{"formula": "ZrAs/AlGaN2(000-1) Schottky contact", "xc": "r2SCAN with HSE06 band edges", "remark": "this method failed its lab check", "Schottky barrier Φn [eV]": 0.51, "Schottky barrier Φp [eV]": 3.67}
{"formula": "a-Si0.8Y0.2O1.9 on top of GaN", "xc": "r2SCAN with hybrid band edges", "remark": "a learned potential made the glass; this method failed a lab check: barrier for electrons", "electron tunneling barrier [eV]": 3.501}
{"formula": "a-BaSiO3 on top of Si", "xc": "r2SCAN with hybrid band edges", "remark": "a learned potential made the glass; this method failed its lab check", "electron tunneling barrier [eV]": 1.823, "hole tunneling barrier [eV]": 3.963}
{"formula": "Zr on CdS(0001)", "xc": "r2SCAN with HSE06 band edges", "remark": "this method failed a lab check: a barrier's change between two contacts on one III–V crystal; this method failed a lab check: a barrier's change between two nitrides or other such compounds on Si or Ge", "Schottky barrier Φn [eV]": -0.50, "Schottky barrier Φp [eV]": 2.67}
{"formula": "Al3Sc(111) in contact with BaO-ended BaZrO3(001) (cubic perovskite structure)", "xc": "r2SCAN+rVV10 with HSE06 band edges", "Schottky barrier Φn [eV]": 0.80}
{"formula": "Ge_Si at the TaSi2(10-10)/Si(001) interface", "case": "1.12·10¹⁴ at./cm²", "xc": "DFT-HSE06", "remark": "an idealized interface; the same calculation in r2SCAN failed its lab check", "Schottky barrier height for electrons [eV]": 0.57, "φB,p [eV]": 0.58}
{"formula": "film of Sb(01-15) on GaF3(0001)", "xc": "r2SCAN+rVV10 with HSE06 band edges", "remark": "this method failed a lab check: a barrier's change between two metals on one substrate", "Schottky barrier Φn [eV]": 1.93, "Schottky barrier Φp [eV]": 5.83}
{"formula": "P-3m1 SiTe2(0001) on I4/m Ga2Te5(101)", "xc": "r2SCAN+rVV10 with HSE06 band edges", "remark": "this method failed a lab check: a barrier's change between two metals on one substrate", "Schottky barrier Φn [eV]": 0.81, "Schottky barrier Φp [eV]": 0.69}
{"formula": "film of YAg(110) on SrV2O6(101)", "xc": "r2SCAN+rVV10 with HSE06 band edges", "remark": "this method failed a lab check: a barrier's change between two metals on one substrate", "Schottky barrier Φn [eV]": 0.44, "Schottky barrier Φp [eV]": 3.76}
{"formula": "P-3m1 TiTe2(0001) on C2/m As2Te3(001)", "xc": "r2SCAN+rVV10 with HSE06 band edges", "remark": "this method failed a lab check: a barrier's change between two metals on one substrate", "Schottky barrier Φn [eV]": 0.55, "Schottky barrier Φp [eV]": 0.12}
{"formula": "Hf5Si3/InGaAs2(001) Schottky contact", "xc": "r2SCAN with HSE06 band edges", "remark": "this method failed its lab check", "Schottky barrier Φn [eV]": -0.05, "Schottky barrier Φp [eV]": 0.57}
{"formula": "Ti5Ge3/CdSe(0001) Schottky contact", "xc": "r2SCAN with HSE06 band edges", "remark": "this method failed a lab check: a barrier's change between two contacts on one III–V crystal; this method failed a lab check: a barrier's change between two nitrides or other such compounds on Si or Ge", "Schottky barrier Φn [eV]": -0.69, "Schottky barrier Φp [eV]": 2.11}